Calculated properties

r²SCAN+rVV10 with HSE06 band edges run on As2Se3 (C2/m), aluminum interstitial (remark: a lower state may be missing; a further charge may be stable; a charge may not be stable; this method missed its lab check) finished: most positive stable charge state = 3 e, lower limit of the stable charge states = 1 e